scalar-relativistic CCSD(T) predicts that a free pair of neutral rubidium and gold atoms (b = 0 trajectory on the lowest electronic state found, as a function of relative translational energy) (remark: not checked against measurements) has an apsis of the collision at 1000 eV of 0.713 Å and an apsis of the collision at 3000 eV of 0.520 Å. scalar-relativistic ωB97M-V gives a free pair of neutral silicon and iodine atoms (b = 0 trajectory on the lowest electronic state found, as a function of relative translational energy) (remark: not checked against measurements) an apsis of the collision at 1 eV of 1.869 Å, an apsis of the collision at 3 eV of 1.791 Å, an apsis of the collision at 10 eV of 1.624 Å, an apsis of the collision at 30 eV of 1.393 Å, an apsis of the collision at 100 eV of 1.076 Å and an apsis of the collision at 300 eV of 0.808 Å.